First-principles data

Task: estimate the DFT (r2SCAN) result for fluorite-type ScH2 [Fm-3m].
Answer: ρ_calc 2.89 g/cm3, formation energy ΔE_cp relative to the most competing phases -33 meV per atom, cohesion energy 3.64 eV/atom and DOS(E_F) 0.22 per eV per atom
Experimentally, it has a density of 2.851 g/cm³ (X-ray).

Task: estimate the r²SCAN+U result for orthorhombic NiPt₃O₄ [Cmmm].
Answer: ρ_calc 11.89 g/cm3, formation energy ΔE_cp relative to the most competing phases 80 meV per atom and DOS(E_F) 0.21 per eV per atom

Task: estimate the DFT (r2SCAN) result for rhombohedral Sc₃TaS₇ [R3̄].
Answer: ρ_calc 3.78 g/cm3, formation energy ΔE_cp relative to the most competing phases 61 meV per atom and cohesion energy 5.47 eV/atom

Q: What does r²SCAN+U give for rhombohedral Bi₂Ni₂O₇ [R3̄m]?
A: The ρ_calc is 8.43 g/cm3, the formation energy ΔE_cp relative to the most competing phases is 190 meV per atom and the DOS(E_F) is 0.45 per eV per atom.